Computed values

Calculations on Bi6AuPtNi2 (Pm) with r2SCAN meta-GGA yield a density of states within about 0.4 eV of the Fermi level of 0.442 states/eV per atom and an energy of mixing from NiAuBi3 and NiPtBi3 in the P21/m structure of -1.877 meV/atom.
Calculations on Al2V3HfC2 (P3m1) with HSE06 hybrid DFT yield a density of states within about 0.4 eV of the Fermi level of 0.371 states/eV per atom.
With WC, we obtain for a neutral Pt vacancy defect (Vac_{Pt}) in GaPtMo6 (Pm-3) (32-atom supercell) a density of states within about 0.4 eV of the Fermi level of 0.782 states/eV per atom.
With v2-sregTM, we obtain for a neutral Sr vacancy defect (Vac_{Sr}) in Al6Zn2Sr (P4/mmm) (36-atom supercell) a density of states within about 0.4 eV of the Fermi level of 0.418 states/eV per atom.